Ni2Si (Pnma), Br trapped at a vacancy of Si by RPBE on rescaled r2SCAN geometries (remark: not checked against measurements; the whole cell distorts with the interstitial, so it may depend much on the cell's size; the small cell strains the interstitial, raising its energy) -> base-10 logarithm of the number of vacancies per host atom needed to bind half of the bromine atoms at 100 °C -61.3, base-10 logarithm of the number of vacancies per host atom needed to bind half of the bromine atoms at 400 °C -34.0, base-10 logarithm of the number of vacancies per host atom needed to bind half of the bromine atoms at 800 °C -21.4